First-principles data

According to r²SCAN, a random alloy of ZrGe0.9Si0.1O4 [I41/a] has a formation energy of -2.85 eV/atom.